Simulation summary

| Crystal | Symmetry | Method | Orbital-resolved DOS at EF for Au 5d (eV⁻¹ per Au atom) | Orbital-resolved DOS at EF for Te 5s (eV⁻¹ per Te atom) | Orbital-resolved DOS at EF for Te 5p (eV⁻¹ per Te atom) | Orbital-resolved DOS at EF for Cl 3p (eV⁻¹ per Cl atom) |
|---|---|---|---|---|---|---|
| AuTe₂Cl | Cmcm, No. 63 | r²SCAN+rVV10 | 0.038 | 0.004 | 0.081 | 0.013 |